formula & symmetry & functional & remark & energy relative to the composition-weighted average of BaPtAl₆ and SrPtAl₆ in their P4/mmm forms [meV/atom] \\
\hline
ordered Ba₀.₅Sr₀.₅PtAl₆ & I4/mmm & SCAN & doubtful: it includes the strain energy of another functional's geometry & 0.857 \\